We ran LAK ΔSCF on r2SCAN geometries on a Zn atom (with a share of the trapped electrons; neighbours O at 2.03, 2.04 and 2.08 Å; nearest metal Ga at 2.48 Å; 2.61 Å from the defect) at interstitial H (charge -1; as a hydroxyl; nearest metals Zn at 2.4 Å, Zn at 2.5 Å, Zn at 2.5 Å, Zn at 2.6 Å and Ga at 2.8 Å) in a-Ga-Zn-O (cation ratio Ga:Zn = 1:5) (remark: not checked against measurements; a learned potential made the glass; metals trap two of the electrons, and in HSE06 such forms are almost never as stable as charge +1; includes a lasting rearrangement of the glass; without the cell's charged background, about 0.2 eV higher per unit of positive charge) and found that its XPS chemical shift ΔEb of the Zn 2p level relative to its mean in the defect-free film is 0.21 eV.

When gaseous SiCl(OCH3)2(CH2CH2CH3) is calculated with ωB97X-D3(BJ), the electric dipole moment is 1.16 D.

We ran RPBE ΔSCF on r2SCAN+rVV10 geometries on an F atom (in CF; bonded to C) of reacted CF3 (split into CF (on W) and 2 × F (on W)) on bare W(110) (coverage 0.88 per nm²) (remark: its lab check passed, but had no case like this; other products may be lower) and found that its EB(F 1s) (EF = 0, calibrated to one experimental line) is 685.13 eV.

When Er_{Ti} in rhombohedral BaO₃Ti is calculated with DD-RSH-CAM, the Er–O nearest-neighbour bond length for charge +1 is 2.15 angstrom, the Er dopant offset from the lattice site at q = +1 is 0.21 angstrom, the Er–O nearest-neighbour bond length for charge -1 is 2.18 angstrom and the Er dopant offset from the lattice site at q = -1 is 0.13 angstrom.